Calculated properties

the aqueous cleavage of the Zr-O bond of Zr(OH)F2-OZr(OH)3 (a cluster model of ZrO2) by H3PO4, 3 further explicit waters, etchant at 1 mol/L, a path on which the metal first binds the new group by ωB97M-V/SMD//B3LYP-D4 (remark: this method missed its lab check; includes the metal's uptake of water; the metal may hold too few waters; forms with a further bridge, which can be much lower, were left out) => electronic energy of INT3 with respect to the isolated reactants, target bond still intact and a new group other than water coordinated to the metal -227.3 kJ mol⁻¹, electronic energy of TS4 (Zr–O bond cleavage) relative to the separated reactants -178.1 kJ mol⁻¹, ΔE_el(separated reactants → product complex) -190.1 kJ mol⁻¹